Computed values

At the r2SCAN+rVV10 level, an isolated slab with 6 metal-atom layers built from bulk P21/c Hf0.5Zr0.5O2 in the (001) orientation (Hf and Zr in alternate planes, 2×1 cell, bare, doped with 1 Ta for Hf and 1 N for O per 53 Å² cell, dopants in the middle layers) (remark: not checked against measurements) shows a mean Δ bond vector, doped vs undoped, cation layer 1 from the face with the higher undoped vacuum level of 0.01 Å, a mean Δ bond vector, doped vs undoped, cation layer 2 from the face with the higher undoped vacuum level of 0.02 Å, a mean Δ bond vector, doped vs undoped, cation layer 3 from the face with the higher undoped vacuum level of 0.04 Å, a mean Δ bond vector, doped vs undoped, cation layer 4 from the face with the higher undoped vacuum level of 0.06 Å, a mean Δ bond vector, doped vs undoped, cation layer 5 from the face with the higher undoped vacuum level of 0.03 Å and a mean Δ bond vector, doped vs undoped, cation layer 6 from the face with the higher undoped vacuum level of 0.01 Å.
According to r2SCAN+rVV10//rev-vdW-DF2, the reaction AlH3(N(CH3)3)* → AlH2(N(CH3)3)* + H* on Al/Sc-terminated Al3Sc(111) precovered with 2.5 (MeCp) per nm² (2.03 nm² cell) (remark: the same calculation in rev-vdW-DF2 missed its lab check on clean surfaces' barriers; the surface itself rearranges; the layer rearranges into a higher form than its reference, and a lower one may exist; it may split as it lands; may include a further rebuilding of the surface) has an activation barrier relative to the adsorbed reactant of 0.23 eV.
At the r2SCAN level, an In atom (bonded to 6 O; 2.70 Å from the defect) at interstitial H (charge +1; as a hydroxyl; nearest metals Ga at 2.4 Å, Ga at 2.6 Å, In at 2.7 Å, Ga at 2.8 Å and Ga at 3.0 Å) in amorphous In-Ga-Zn-O (In:Ga:Zn = 2:3:1) (remark: not checked against measurements; a learned potential made the glass; without the cell's charged background, about 0.2 eV higher per unit of positive charge; with the core hole its sign may differ) shows an initial-state ΔBE(In 1s) vs. the In mean in the defect-free film of -0.09 eV and a defect-induced initial-state shift in the In 1s binding energy of the same atom of -0.08 eV.
According to r2SCAN, a carbon atom occupying an aluminum lattice site paired with a chlorine atom occupying an oxygen lattice site (C_{Al}–Cl_{O}) in α-Al2O3 (space group R-3c, no. 167) (minimum-energy configuration at every charge state) (remark: the supercell may bias an open shell's anisotropy; not checked against measurements) has a slope of defect formation energy vs. (001) biaxial tensile strain, charge state +1, Fermi level at VBM of -220 meV/%, a strain derivative of the defect formation energy for uniaxial stress along [100] (tensile strain positive), charge state +1, EF at the VBM, minimum over defect orientations of -123 meV/% and a maximum strain derivative of the defect formation energy over orientations, uniaxial tension along [100], charge state +1, Fermi level at the VBM of -31 meV/%.
At the rev-vdW-DF2 level, SiCl2N(C(CH3)(NCH3))(CH3) adsorbed on Co/Si-terminated CoSi2(110) (remark: this method missed its lab check) shows a formation energy with gas-phase CH4, NH3, SiH4, HCl and H2 molecules as reference of 0.29 eV.
At the r2SCAN level, a calcium atom occupying an aluminum lattice site paired with a silicon atom occupying an aluminum lattice site (Ca_{Al}–Si_{Al}) in AlN (defect charge +1, C1 point symmetry) shows an average distance between the defect Si atom and 2 neighboring N atoms of 1.746 Å and a net spin magnetic moment of 1 μB.
At the HSE06 ΔSCF on r2SCAN+rVV10 geometries level, a C atom (bonded to H, 2 C and Ru; one of 6 alike) of intact adsorbed Ru(EtCp)2 on bare β-Si3N4(0001) (coverage 0.67 per nm²) (remark: its lab check passed, but had no case like this; the surface is metastable, as it has a lower form; partly dissociated, with a bond stretched by over 18%) shows a C 1s core-level binding energy (CLBE, from the surface's pre-adsorption vacuum level, aligned to one measured peak) of 290.32 eV.
At the PBEsol on r2SCAN geometries level, vacancy-mediated calcium diffusion in Al3Ni2 (space group P-3m1, no. 164) (Al-site substitutional–vacancy pair, vacancy also on the Al site) (remark: not checked against measurements; the host rearranges differently round the pair and the lone vacancy) shows an Eb(solute–vacancy), with Eb > 0 for attraction of 2.25 eV.
According to r2SCAN, diffusion of oxygen-site chlorine via oxygen vacancies in alpha-quartz GeO2 (space group P3121, no. 152) (path: the lowest for long-range travel along one line, charge +3) (remark: the pair may not be bound; a rival form or path lies close; depends on the cell's size; not checked against measurements) has an energy barrier to migration with the cell volume changed hydrostatically by -1.5% of 2.260 eV, an energy barrier to migration with the cell volume changed hydrostatically by +1.5% of 2.386 eV, a migration energy at -2% biaxial strain in the (001) plane of 2.300 eV, a migration energy at +2% biaxial strain in the (001) plane of 2.352 eV, a diffusion barrier for the most favourable orientation under uniaxial [100] loading, strain -1% of 2.314 eV and a diffusion barrier for the most favourable orientation under uniaxial [100] loading, strain +1% of 2.314 eV.
According to r2SCAN+rVV10 on r2SCAN geometries, the recoil ejection of H from the surface of initially bare Si(100), with buckled dimers (p(2×2)), then modified (added H: 6.8 per nm²) (kick along the outward normal to the H atom, which has 1 H-Si bond to the surface and is outermost, 1.18 nm² cell at 0 K) (remark: the same calculation in r2SCAN missed its lab check on differences between elements' cohesive energies) has an energy cost of removing a neutral hydrogen atom with all atomic positions fixed of 3.52 eV.
According to HSE06, Ta on In's site in InAl3P4 (space group P-43m) (an ordered alloy) (remark: spin-orbit coupling matters here, and is left out; less sure for a partly filled d or f shell; the host's gap may be too narrow) has an E(2+/1+) - E_VBM of 0.64 eV, an E_CBM - E(2+/1+) of 1.77 eV, an E(1+/0) - E_VBM of 1.25 eV and an E_CBM - E(1+/0) of 1.15 eV.
At the HSE06-D3(BJ)//r2SCAN+rVV10 level, the etch step (*Ge)GeF3 + H2O(g) → *GeH + GeF3(OH)(g) (H2O breaking the last Ge-Ge back bond; once the site has reacted with 2 F2) on Ge(111), with one F on each top Ge atom (1.25 nm² cell) (remark: r2SCAN+rVV10 missed its lab check on barriers; a higher saddle may lie on the way; an adsorbed atom starts beneath the surface; may include the relief of strain in an etched pit; other bonds change too) shows a reverse barrier from the adsorbed products of 0.80 eV.